{"compound": "lanthanum silicide La4Si3", "space_group": "I-43d, No. 220", "method": "r²SCAN", "absorption of a small sphere in water (400 to 700 nm) [μm²/μm³]": 15, "absorption of a small sphere in water (700 to 1350 nm) [μm²/μm³]": 5.6}
{"compound": "W-Mn-Fe compound W2MnFe3", "space_group": "P6_3/mmc, No. 194", "method": "r²SCAN", "absorption of a small sphere in water (400 to 700 nm) [μm²/μm³]": 10, "absorption of a small sphere in water (700 to 1350 nm) [μm²/μm³]": 2.7}
{"compound": "Hf-Co-Ni compound Hf2Co3Ni", "space_group": "R-3m, No. 166", "method": "r²SCAN", "absorption of a small sphere in water (400 to 700 nm) [μm²/μm³]": 12, "absorption of a small sphere in water (700 to 1350 nm) [μm²/μm³]": 3.4}
{"compound": "Y3Pt4Ge4", "space_group": "Immm", "method": "r²SCAN", "absorption of a small sphere in water (400 to 700 nm) [μm²/μm³]": 11, "absorption of a small sphere in water (700 to 1350 nm) [μm²/μm³]": 4.3}
{"compound": "Os4Al13", "space_group": "C2/m", "method": "r²SCAN", "absorption of a small sphere in water (400 to 700 nm) [μm²/μm³]": 8.1, "absorption of a small sphere in water (700 to 1350 nm) [μm²/μm³]": 6.9}
{"compound": "iron germanide Fe2Ge3", "space_group": "R-3c, No. 167", "method": "r²SCAN", "absorption of a small sphere in water (400 to 700 nm) [μm²/μm³]": 8.1, "absorption of a small sphere in water (700 to 1350 nm) [μm²/μm³]": 2.9}
{"compound": "La-Ta-Ir compound LaTaIr", "space_group": "P4/nmm, No. 129", "method": "r²SCAN", "absorption of a small sphere in water (400 to 700 nm) [μm²/μm³]": 14, "absorption of a small sphere in water (700 to 1350 nm) [μm²/μm³]": 6.2}
{"compound": "Ca-Y-Pd compound CaYPd2", "space_group": "P4/mmm, No. 123", "method": "r²SCAN", "absorption of a small sphere in water (400 to 700 nm) [μm²/μm³]": 36, "absorption of a small sphere in water (700 to 1350 nm) [μm²/μm³]": 5.1}
{"compound": "holmium nickel phosphide Ho2Ni12P7", "space_group": "P-6, No. 174", "method": "r²SCAN", "absorption of a small sphere in water (400 to 700 nm) [μm²/μm³]": 18, "absorption of a small sphere in water (700 to 1350 nm) [μm²/μm³]": 6.3}
{"compound": "tantalum molybdenum gallium carbide TaMoGaC", "space_group": "P-6m2, No. 187", "method": "r²SCAN", "absorption of a small sphere in water (400 to 700 nm) [μm²/μm³]": 14, "absorption of a small sphere in water (700 to 1350 nm) [μm²/μm³]": 4.7}
{"compound": "YNi4As2", "space_group": "P42/mnm", "method": "r²SCAN", "absorption of a small sphere in water (400 to 700 nm) [μm²/μm³]": 21, "absorption of a small sphere in water (700 to 1350 nm) [μm²/μm³]": 6.7}
{"compound": "strontium palladium germanide Sr2PdGe", "space_group": "Amm2, No. 38", "method": "r²SCAN", "absorption of a small sphere in water (400 to 700 nm) [μm²/μm³]": 22, "absorption of a small sphere in water (700 to 1350 nm) [μm²/μm³]": 5.0}
{"compound": "Ca-Rh-Au compound Ca7Rh2Au2", "space_group": "Imm2, No. 44", "method": "r²SCAN", "absorption of a small sphere in water (400 to 700 nm) [μm²/μm³]": 28, "absorption of a small sphere in water (700 to 1350 nm) [μm²/μm³]": 6.4}
{"compound": "Zn-Al compound Zn3Al5", "space_group": "P-1, No. 2", "method": "r²SCAN", "absorption of a small sphere in water (400 to 700 nm) [μm²/μm³]": 3.2, "absorption of a small sphere in water (700 to 1350 nm) [μm²/μm³]": 0.94}
{"compound": "Zr3Pt4Zn2", "space_group": "C2/m", "method": "r²SCAN", "absorption of a small sphere in water (400 to 700 nm) [μm²/μm³]": 16, "absorption of a small sphere in water (700 to 1350 nm) [μm²/μm³]": 5.1}
{"compound": "TiIrZn", "space_group": "P-3m1", "method": "r²SCAN", "absorption of a small sphere in water (400 to 700 nm) [μm²/μm³]": 12, "absorption of a small sphere in water (700 to 1350 nm) [μm²/μm³]": 3.4}
{"compound": "Ca-Sc-Pt-Ga compound Ca2ScPt4Ga3", "space_group": "P-4m2, No. 115", "method": "r²SCAN", "absorption of a small sphere in water (400 to 700 nm) [μm²/μm³]": 24, "absorption of a small sphere in water (700 to 1350 nm) [μm²/μm³]": 5.6}
{"compound": "LaZnGeF", "space_group": "P4/nmm", "method": "r²SCAN", "absorption of a small sphere in water (400 to 700 nm) [μm²/μm³]": 9.2, "absorption of a small sphere in water (700 to 1350 nm) [μm²/μm³]": 2.1}
{"compound": "palladium platinum selenide Pd3PtSe8", "space_group": "R-3m, No. 166", "method": "r2SCAN+rVV10", "absorption of a small sphere in water (400 to 700 nm) [μm²/μm³]": 14, "absorption of a small sphere in water (700 to 1350 nm) [μm²/μm³]": 3.6}
{"compound": "MgIr2Al", "space_group": "P4/mmm", "method": "r²SCAN", "absorption of a small sphere in water (400 to 700 nm) [μm²/μm³]": 19, "absorption of a small sphere in water (700 to 1350 nm) [μm²/μm³]": 9.6}
{"compound": "Ca-Ag-Au compound CaAgAu2", "space_group": "P4/mmm, No. 123", "method": "r²SCAN", "absorption of a small sphere in water (400 to 700 nm) [μm²/μm³]": 30, "absorption of a small sphere in water (700 to 1350 nm) [μm²/μm³]": 5.1}
{"compound": "BaMgCu", "space_group": "I4/mmm", "method": "r²SCAN", "absorption of a small sphere in water (400 to 700 nm) [μm²/μm³]": 36, "absorption of a small sphere in water (700 to 1350 nm) [μm²/μm³]": 5.6}
{"compound": "barium bismuth magnesium oxide Ba2BiMgO6", "space_group": "Fm-3m, No. 225", "method": "r²SCAN", "absorption of a small sphere in water (400 to 700 nm) [μm²/μm³]": 2.8, "absorption of a small sphere in water (700 to 1350 nm) [μm²/μm³]": 11}
{"compound": "Pd-Pt-In compound PdPt2In2", "space_group": "C2/c, No. 15", "method": "r²SCAN", "absorption of a small sphere in water (400 to 700 nm) [μm²/μm³]": 21, "absorption of a small sphere in water (700 to 1350 nm) [μm²/μm³]": 5.0}
{"compound": "Y8CP3Se4", "space_group": "R-3m, No. 166", "method": "r²SCAN", "absorption of a small sphere in water (400 to 700 nm) [μm²/μm³]": 10, "absorption of a small sphere in water (700 to 1350 nm) [μm²/μm³]": 19}
{"compound": "Cs-Na-Au compound CsNaAu", "space_group": "I4/mmm, No. 139", "method": "r²SCAN", "absorption of a small sphere in water (400 to 700 nm) [μm²/μm³]": 28, "absorption of a small sphere in water (700 to 1350 nm) [μm²/μm³]": 18}
{"compound": "La-Ni-Zn compound LaNiZn", "space_group": "P-62m, No. 189", "method": "r²SCAN", "absorption of a small sphere in water (400 to 700 nm) [μm²/μm³]": 17, "absorption of a small sphere in water (700 to 1350 nm) [μm²/μm³]": 5.1}
{"compound": "LaMg6Zn2", "space_group": "P4/mmm", "method": "r²SCAN", "absorption of a small sphere in water (400 to 700 nm) [μm²/μm³]": 10, "absorption of a small sphere in water (700 to 1350 nm) [μm²/μm³]": 3.4}
{"compound": "YNi2Ga", "space_group": "Pmma", "method": "r²SCAN", "absorption of a small sphere in water (400 to 700 nm) [μm²/μm³]": 19, "absorption of a small sphere in water (700 to 1350 nm) [μm²/μm³]": 4.6}
{"compound": "Ca-Pd-Al compound CaPd4Al6", "space_group": "P-6m2, No. 187", "method": "r²SCAN", "absorption of a small sphere in water (400 to 700 nm) [μm²/μm³]": 26, "absorption of a small sphere in water (700 to 1350 nm) [μm²/μm³]": 2.9}
{"compound": "Mg-Pt-Au compound Mg4PtAu2", "space_group": "R-3m, No. 166", "method": "r²SCAN", "absorption of a small sphere in water (400 to 700 nm) [μm²/μm³]": 16, "absorption of a small sphere in water (700 to 1350 nm) [μm²/μm³]": 4.0}
{"compound": "Zr-Cu-Zn compound ZrCu2Zn9", "space_group": "I4_1/amd, No. 141", "method": "r²SCAN", "absorption of a small sphere in water (400 to 700 nm) [μm²/μm³]": 10, "absorption of a small sphere in water (700 to 1350 nm) [μm²/μm³]": 4.0}